Calculated properties

Crystal, Space group, Theory, Remark, Formation energy [eV per atom]
ordered ReS0.5SeTe0.5, "P3m1, #156", r²SCAN+rVV10, doubtful: it includes the strain energy of another functional's geometry, -0.09